Within r²SCAN+rVV10, the P21/c monoclinic phase of Hf0.5Zr0.5O2 with Ca dopants at 3.12% of cation sites and charge-neutralizing O vacancies at 1.56% of sites (clamped to the polar phase's (111) plane at +3% biaxial strain, in its own lowest orientation, one quasi-random Zr16Hf15CaO63 cell) (remark: not checked against measurements) is found to have a shortest pseudocubic lattice parameter of 4.989 Å, a middle pseudocubic lattice parameter of 5.154 Å and a maximum pseudocubic lattice parameter of 5.347 Å. Within r²SCAN+rVV10, monoclinic (P21/c) HfO2:Ce, 12.5% cation substitution, dopants in successive adjacent cation planes perpendicular to the polar phase's c direction (stress-free, Hf28Ce4O64 cell) is found to have a shortest pseudocubic lattice parameter of 5.140 Å, a middle pseudocubic lattice parameter of 5.241 Å and a maximum pseudocubic lattice parameter of 5.301 Å. Within r2SCAN, the tetragonal polymorph of HfO2 (P42/nmc) with 6.25% of its cation sites taken by Al and 6.25% by Ta (clamped to the polar phase's (001) plane at +2% biaxial strain, in its own lowest orientation, one quasi-random Hf28Al2Ta2O64 cell) (remark: not checked against measurements; the tetragonal cell is distorted, and is tetragonal only on average) is found to have a shortest pseudocubic lattice parameter of 5.032 Å, a middle pseudocubic lattice parameter of 5.091 Å and a maximum pseudocubic lattice parameter of 5.362 Å. Within r2SCAN, monoclinic (P21/c) HfO2 (clamped to the polar phase's (111) plane at 0% biaxial strain, in its own lowest orientation) (remark: not checked against measurements; the monoclinic phase is strongly distorted) is found to have a shortest pseudocubic lattice parameter of 5.060 Å, a middle pseudocubic lattice parameter of 5.172 Å and a maximum pseudocubic lattice parameter of 5.409 Å. Within PBEsol, P42/nmc tetragonal Hf0.75Zr0.25O2, Sr on 6.25% of cation sites, compensating O vacancies on 3.12% of O sites (stress-free, one quasi-random Hf23Zr7Sr2O62 cell) (remark: not checked against measurements; the tetragonal cell is distorted, and is tetragonal only on average) is found to have a shortest pseudocubic lattice parameter of 5.103 Å, a middle pseudocubic lattice parameter of 5.108 Å and a maximum pseudocubic lattice parameter of 5.147 Å. antipolar HfO2 (orthorhombic, Pbca, No. 61) with an overall Zr cation-site occupancy of 75% and dopants filling consecutive cation planes in sequence parallel to the polar phase's ac plane (stress-free, Zr24Hf8O64 cell) was studied in LDA, where its shortest pseudocubic lattice parameter equals 4.977 Å, its middle pseudocubic lattice parameter equals 5.023 Å and its maximum pseudocubic lattice parameter equals 5.202 Å. Within r²SCAN+rVV10, polar orthorhombic HfO2 (space group 29) with cation-site Ba at 3.12% and compensating O vacancies on 1.56% of the O sublattice (clamped to the polar phase's (001) plane at +3% biaxial strain, in its own lowest orientation, one quasi-random Hf31BaO63 cell) (remark: not checked against measurements) is found to have a shortest pseudocubic lattice parameter of 4.944 Å, a middle pseudocubic lattice parameter of 5.170 Å and a maximum pseudocubic lattice parameter of 5.410 Å. Within r2SCAN, P42/nmc tetragonal ZrO2, Er on 6.25% of cation sites, compensating O vacancies on 1.56% of O sites (clamped to the polar phase's (111) plane at +2% biaxial strain, in its own lowest orientation, one quasi-random Zr30Er2O63 cell) (remark: not checked against measurements; the tetragonal cell is distorted, and is tetragonal only on average) is found to have a shortest pseudocubic lattice parameter of 5.136 Å, a middle pseudocubic lattice parameter of 5.152 Å and a maximum pseudocubic lattice parameter of 5.260 Å.